- In3Ca4Ge4 (C2/m): r²SCAN optical dielectric constant (real part, 633 nm) 3.6, ε_2 at 633 nm 24
- Ca2Au3In (Fmmm): r²SCAN optical dielectric constant (real part, 633 nm) -10, ε_2 at 633 nm 10
- Zn2Ca4Ba (Cmmm): r²SCAN optical dielectric constant (real part, 633 nm) -8.1, ε_2 at 633 nm 6.7
- Rh5Mg (Cmmm): r²SCAN optical dielectric constant (real part, 633 nm) -21, ε_2 at 633 nm 31
- La2Pd3CuGa4 (P-4m2): r²SCAN optical dielectric constant (real part, 633 nm) -11, ε_2 at 633 nm 14
- RhScCa (P4/nmm): r²SCAN optical dielectric constant (real part, 633 nm) -3.6, ε_2 at 633 nm 9.2
- Sn3Lu5 (P6_3/mcm): r²SCAN optical dielectric constant (real part, 633 nm) 7.5, ε_2 at 633 nm 23
- Sn2PtPdSr (P4/nmm): r²SCAN optical dielectric constant (real part, 633 nm) -9.5, ε_2 at 633 nm 11
- Y4PtAg3 (P4/mmm): r²SCAN optical dielectric constant (real part, 633 nm) -3.8, ε_2 at 633 nm 6.0
- Fe2La2I (P6_3/mmc): r2SCAN+rVV10 optical dielectric constant (real part, 633 nm) 5.1, ε_2 at 633 nm 19
- Sn3Se3S (Cmcm): r2SCAN+rVV10 optical dielectric constant (real part, 633 nm) 12, ε_2 at 633 nm 12
- GaZr4C2S (P-6m2): r²SCAN optical dielectric constant (real part, 633 nm) 2.0, ε_2 at 633 nm 15
- Sn3Pt12Ti (P4/mmm): r²SCAN optical dielectric constant (real part, 633 nm) 12, ε_2 at 633 nm 38
- Sn4Au3As (Cmmm): r²SCAN optical dielectric constant (real part, 633 nm) -33, ε_2 at 633 nm 23
- Mg2AgAu (Fm-3m): r²SCAN optical dielectric constant (real part, 633 nm) -16, ε_2 at 633 nm 24
- Al2Nb5C3 (R-3m): r²SCAN optical dielectric constant (real part, 633 nm) 4.7, ε_2 at 633 nm 26